{"compound": "BaPbUCoO6", "space_group": "F-43m", "method": "HSE06", "remark": "doubtful", "computed band gap [eV]": 0.00}